{"formula": "monoclinic ordered Hg0.5Cd0.5S", "sg": "No. 11", "xc": "r2SCAN+rVV10", "Vzz(Cd) [×10²¹ V/m²]": 20.2, "asymmetry parameter of the electric field gradient at Cd": 0.41}
{"formula": "cubic Cu3PbRb4F12", "sg": "No. 229", "xc": "r2SCAN+U", "magnitude of the Cu spin magnetic moment with spin-orbit coupling [Bohr magnetons]": 0.80}